Computed values

HSE06 predicts that ordered Mg0.5Cd0.5S in Pmn2_1, No. 31 has a computed band gap E_g of 3.10 eV. r2SCAN+SOC predicts that KNp2Te6 in Immm, No. 71 (biaxially strained by +3% in the (001) plane, cell otherwise fixed) (remark: doubtful: the k-mesh, or the interpolation on it, may be too coarse) has a magnetic moment of 0.70 μ_B/atom. PBEsol predicts that CdCu2SnTe4 in Aem2, No. 39 has a K_0 of 49 GPa. MACE-MPA-0 (machine-learned potential) gives Ba3FeSn2O9 in P-3m1 (at 2.5 GPa) a mean atomic volume of 14.0 Å^3/atom. sX-LDA predicts that ordered In0.75Al0.25P0.75As0.25 in Amm2, No. 38 has a computed E_g^dir of 0.988 eV. PBEsol gives Al6Ga2Ir in P-62m, No. 189 a K_0 of 93 GPa. PET-MAD-S 1.6 (machine-learned potential) gives AgAuTe8Tl2 in P-1, No. 2 a G_H of 8.31 GPa, a VRH Young's modulus of 21.97 GPa, a Poisson's ratio (Voigt–Reuss–Hill average) of 0.323, a longitudinal sound velocity v_l (polycrystalline) of 2.046 km s⁻¹, an aggregate shear-wave velocity V_S of 1.047 km s⁻¹ and a θ_D from elastic constants of 110.4 K. BEEF-vdW predicts that As2In3NaS2 in P-4m2, No. 115 has a Poisson's ratio (Voigt–Reuss–Hill average) of 0.306, a longitudinal sound velocity v_l (polycrystalline) of 3.858 km s⁻¹, an aggregate shear-wave velocity V_S of 2.039 km s⁻¹ and a θ_D from elastic constants of 220.6 K. HSE06 predicts that Cs2NaLaF6 in I4/m (on the lattice of Rb2NaLaF6) has a computed band gap E_g of 9.09 eV. LDA predicts that F6SrW in Fm-3m, No. 225 (starting from the Fm-3m structure) has an energy difference ΔE with respect to the P312 phase of -9.85 meV/atom. MACE-MPA-0 (machine-learned potential) gives Ge4Ni2Ru5 in P3m1, No. 156 (remark: without LO-TO splitting) an ω_max(Γ) of 259 1/cm. r2SCAN predicts that In5N2Sb3 in Imm2 (at 2 GPa) has a density of electronic states g(E) within roughly 0.2 eV on either side of the Fermi level of 0.239 states/eV per atom.